Crystal, System, Method, Remark, "Electron-impact ionization rate coefficient (Maxwellian electrons, kT = 2 eV) [m³/s]", "Electron-impact ionization rate coefficient (Maxwellian electrons, kT = 3 eV) [m³/s]", "Electron-impact ionization rate coefficient (Maxwellian electrons, kT = 5 eV) [m³/s]", "Electron-impact ionization rate coefficient (Maxwellian electrons, kT = 10 eV) [m³/s]"
gaseous MoH(CO)3, name: tricarbonylhydridomolybdenum, binary-encounter-Bethe (BEB) theory on Hartree-Fock orbitals with an ωB97M-V threshold, not checked against measurements; Hartree-Fock's electronic state may differ from DFT's, 5.1e-16, 3.3e-15, 1.8e-14, 8.7e-14
gaseous InH3(OH2), name: aquatrihydridoindium, binary-encounter-Bethe (BEB) theory on Hartree-Fock orbitals with an ωB97M-V threshold, not checked against measurements, 3.2e-16, 2.3e-15, 1.3e-14, 6e-14
gaseous HfCl3(NSi2H6), name: trichloro(disilylamido)hafnium, binary-encounter-Bethe (BEB) theory on Hartree-Fock orbitals with an ωB97M-V threshold, not checked against measurements; Hartree-Fock's electronic state may differ from DFT's, 3e-16, 3.2e-15, 2.5e-14, 1.4e-13
gaseous SiH2(OMe), name: dihydrido(methoxo)silicon, binary-encounter-Bethe (BEB) theory on Hartree-Fock orbitals with an ωB97M-V threshold, not checked against measurements, 3.5e-16, 2.1e-15, 1.2e-14, 5.7e-14
gaseous S2Cl2, name: disulfur dichloride, binary-encounter-Bethe (BEB) theory on Hartree-Fock orbitals with an ωB97M-V threshold, not checked against measurements, 2.9e-16, 2.5e-15, 1.7e-14, 9e-14
gaseous Ru(CO)3(CNMe), name: tricarbonyl(methyl isocyanide)ruthenium, binary-encounter-Bethe (BEB) theory on Hartree-Fock orbitals with an ωB97M-V threshold, not checked against measurements; Hartree-Fock's electronic state may differ from DFT's, 8.6e-16, 4.9e-15, 2.6e-14, 1.3e-13
gaseous c-C4F8O, name: octafluorotetrahydrofuran, binary-encounter-Bethe (BEB) theory on Hartree-Fock orbitals with an ωB97M-V threshold, not checked against measurements; its ionization threshold is unsure, 1.8e-17, 3e-16, 4e-15, 4e-14
gaseous TiCl(OMe)3, name: chlorotrimethoxotitanium, binary-encounter-Bethe (BEB) theory on Hartree-Fock orbitals with an ωB97M-V threshold, not checked against measurements; Hartree-Fock's electronic state may differ from DFT's, 2.9e-16, 2.7e-15, 2e-14, 1.1e-13
gaseous FeCl(CO), name: carbonylchloroiron, binary-encounter-Bethe (BEB) theory on Hartree-Fock orbitals with an ωB97M-V threshold, not checked against measurements; Hartree-Fock's electronic state may differ from DFT's, 1.9e-16, 1.5e-15, 1e-14, 5.5e-14
gaseous SbOF3, name: trifluorooxoantimony, binary-encounter-Bethe (BEB) theory on Hartree-Fock orbitals with an ωB97M-V threshold, not checked against measurements, 4.5e-17, 5.1e-16, 4.5e-15, 3.2e-14
gaseous AlH2(nPr), name: dihydrido(propyl)aluminium, binary-encounter-Bethe (BEB) theory on Hartree-Fock orbitals with an ωB97M-V threshold, not checked against measurements, 2.9e-16, 2.5e-15, 1.7e-14, 8.7e-14
gaseous SnEt4, name: tetraethyltin, binary-encounter-Bethe (BEB) theory on Hartree-Fock orbitals with an ωB97M-V threshold, not checked against measurements, 9.4e-16, 6.5e-15, 3.9e-14, 1.9e-13
gaseous Ga(NEtMe)3, name: tris(ethylmethylamido)gallium, binary-encounter-Bethe (BEB) theory on Hartree-Fock orbitals with an ωB97M-V threshold, not checked against measurements, 9.9e-16, 6.7e-15, 4.2e-14, 2.2e-13
gaseous HfCl(NMe2), name: chloro(dimethylamido)hafnium, binary-encounter-Bethe (BEB) theory on Hartree-Fock orbitals with an ωB97M-V threshold, not checked against measurements; Hartree-Fock's electronic state may differ from DFT's; the spin-orbit correction may lower a closed shell slightly too much, 1.5e-15, 7.4e-15, 3.3e-14, 1.3e-13
gaseous TaF2(NH2), name: amidodifluorotantalum, binary-encounter-Bethe (BEB) theory on Hartree-Fock orbitals with an ωB97M-V threshold, not checked against measurements; Hartree-Fock's electronic state may differ from DFT's, 8.2e-16, 3.9e-15, 1.7e-14, 6.7e-14
gaseous BCl2(NHtBu), name: (tert-butylamino)dichloroborane, binary-encounter-Bethe (BEB) theory on Hartree-Fock orbitals with an ωB97M-V threshold, not checked against measurements, 2.8e-16, 2.7e-15, 2.1e-14, 1.2e-13
gaseous InMe2, name: dimethylindium, binary-encounter-Bethe (BEB) theory on Hartree-Fock orbitals with an ωB97M-V threshold, not checked against measurements, 8.6e-16, 4.3e-15, 2e-14, 8.5e-14
gaseous TiF(NMe2), name: (dimethylamido)fluorotitanium, binary-encounter-Bethe (BEB) theory on Hartree-Fock orbitals with an ωB97M-V threshold, not checked against measurements; Hartree-Fock's electronic state may differ from DFT's, 6.6e-16, 3.5e-15, 1.8e-14, 8.2e-14
gaseous HfH2Cl, name: chlorodihydridohafnium, binary-encounter-Bethe (BEB) theory on Hartree-Fock orbitals with an ωB97M-V threshold, not checked against measurements; Hartree-Fock's electronic state may differ from DFT's, 4.1e-16, 2.8e-15, 1.6e-14, 7.3e-14
gaseous CuCp(SMe2), name: (cyclopentadienyl)(dimethyl sulfide)copper, binary-encounter-Bethe (BEB) theory on Hartree-Fock orbitals with an ωB97M-V threshold, not checked against measurements; its ionization threshold is unsure; Hartree-Fock's electronic state may differ from DFT's, 1.6e-15, 7.7e-15, 3.6e-14, 1.6e-13
gaseous ZrCpF, name: (cyclopentadienyl)fluorozirconium, binary-encounter-Bethe (BEB) theory on Hartree-Fock orbitals with an ωB97M-V threshold, not checked against measurements; Hartree-Fock's electronic state may differ from DFT's, 1.7e-15, 7.8e-15, 3.3e-14, 1.3e-13
gaseous Sc(OMe)3, name: trimethoxoscandium, binary-encounter-Bethe (BEB) theory on Hartree-Fock orbitals with an ωB97M-V threshold, not checked against measurements; Hartree-Fock's electronic state may differ from DFT's, 2.9e-16, 2.6e-15, 1.8e-14, 1e-13
gaseous GeHF2, name: difluorogermyl radical, binary-encounter-Bethe (BEB) theory on Hartree-Fock orbitals with an ωB97M-V threshold, not checked against measurements, 6.4e-17, 5.6e-16, 4.1e-15, 2.6e-14
gaseous AlFBr, name: bromofluoroaluminium, binary-encounter-Bethe (BEB) theory on Hartree-Fock orbitals with an ωB97M-V threshold, not checked against measurements, 2.9e-16, 2.1e-15, 1.2e-14, 5.9e-14